| Compound | System | Method | Remark | In 3d XPS binding energy shift vs. the mean over In atoms in the defect-free film [eV] |
|---|---|---|---|---|
| a-InGaZnO4 at a low density of 4.75 g/cm³ | In atom (with a share of the trapped electrons; neighbours O at 2.28 and 2.30 Å; nearest metal Zn at 3.41 Å; 3.56 Å from the defect) at interstitial H (charge -1; as a hydroxyl; nearest metals Ga at 2.3 Å, In at 2.6 Å, Zn at 3.0 Å, Ga at 3.1 Å and In at 3.1 Å) | r2SCAN ΔSCF | not checked against measurements; a learned potential made the glass; metals trap two of the electrons, and in HSE06 such forms are almost never as stable as charge +1; without the cell's charged background, about 0.2 eV higher per unit of positive charge | -0.20 |